| formula | symmetry | case | functional | remark | result |
|---|---|---|---|---|---|
| hafnium-doped wurtzite ZnO (4.17% of the cation sites) with 4.17% compensating cation vacancies | - | no applied stress, one SQS realization with cell contents Zn44Hf2O48, uniformly poled (one domain) | HSE06 | not checked against measurements | C11 188 GPa; C12 106 GPa; C13 90 GPa; C33 146 GPa; C44 40 GPa |
| aluminum nitride | - | Li substituting for Al, defect charge -2, conc. 1E20 cm-3, w/o free-carrier scattering, directional avg. | PBEsol (partly with r2SCAN force constants) + T-matrix and Boltzmann transport | the same calculation in r2SCAN missed its lab check on dopants that give free carriers; the defect's scattering is probably a little low | κph at T = 200 K 320 W/(m·K); κph at T = 400 K 147 W/(m·K); κph at T = 600 K 96.8 W/(m·K) |
| amorphous oxide of In and Zn in the atomic ratio 2:1 | - | O atom (bonded to 2 In and 1 Zn; 3.17 Å from the defect) at interstitial H (charge -1; as H on metal; nearest metals Zn at 1.7 Å, In at 2.0 Å, Zn at 2.7 Å, In at 2.8 Å and In at 3.2 Å) | HSE06 on r2SCAN geometries | such values missed their lab check; a learned potential made the glass; usually not the lowest form at this charge | electric quadrupole coupling constant C_Q of the O-17 nucleus 3.03 MHz |
| MoP | P-6m2 | free-standing 1.75 nm thick (0001) film, 11 atomic layers, both faces Mo-terminated, with 5.5 O atoms/nm² adsorbed in an ordered layer on the top face | PBEsol on rescaled r2SCAN geometries | not checked against measurements | energy of adsorption per oxygen atom from 1/2 O2, negative when bound, neglecting zero-point vibrations -4.35 eV |